| formula | space group | system | functional | mean atomic volume [Å3/atom] |
|---|---|---|---|---|
| Sr3CaHg2Ge2 | P-4m2 | - | r2SCAN | 29 |
| Zr3TiS8 | R-3m | at 8 GPa | rVV10 | 20 |
| ScAg2Si2 | I4/mmm | - | PET-OMat-S (machine-learned potential) | 18 |
| AlSnO3 | P-31m | - | PET-MAD-S 1.6 (machine-learned potential) | 14 |
| In3Ga2Al2N7 | I-4m2 | - | vdW-DF3-opt1 | 13 |
| In4GaN2Sb3 | R3m | - | PET-OMat-S (machine-learned potential) | 26 |
| ZnSnSb2 | I-42d | -1% uniaxial strain along [110] | r2SCAN | 31 |
| In4PAs2Sb | I-42m | - | r2SCAN | 29 |
| InGa3As3N | Pm | - | HSE06 | 21 |
| germanium diphosphide | Pa-3 | at 8 GPa | r2SCAN | 16 |
| Ta3Nb5Au2 | Amm2 | at 8 GPa | PBEsol | 17 |
| W3Mo | Cmmm | - | r²SCAN+D3(BJ)-ATM | 16 |
| TlPS2Se2 | P1 | - | r²SCAN+SOC | 28 |
| TaV | P4/nmm | 4 + 4 superlattice | PBEsol | 15 |
| LaAsO3 | R3m | - | r2SCAN | 20 |
| LaPtCu2 | R3m | - | HSE06 | 20 |
| Pd6CuAu2Zn3 | Cmmm | at 10 GPa | vdW-DF2 | 16 |
| Pt3Au6ZnHg2 | Cmm2 | -2% biaxial strain in the (100) plane | PET-OMat-S (machine-learned potential) | 17 |
| Sr2AlTaO6 | P4/mmm | - | HSE06 | 12 |
| SrTa2Pt2 | I4/mmm | - | r2SCAN | 22 |
| CoAl2 | P4/mmm | - | PBEsol | 15 |
| Mg3ZnSe4 | P4/mmm | - | LAK | 21 |
| Zr5In | P-62m | - | HSE06 | 23 |
| CdZn4S3Se2 | R3m | - | PET-OMAD-S (machine-learned potential) | 21 |